{"compound": "amorphous SiO2 with 4.1 OH per nm²", "system": "band of the Si-O stretch of OH bonded to Si (mixed with the bend of OH bonded to Si; motion of the slab's own bonds; the higher in wavenumber of 2 such; one mode per cell) at the reacting site after the step O-H* + SiMe3(OEt) → O-SiMe2(OEt)* + CH4, 1.5 nm² cell", "method": "PBEsol", "remark": "not checked against measurements; one small patch, and a learned potential made the glass; the product may have lower forms", "infrared intensity (per cell, field normal to the surface) [km/mol]": 84}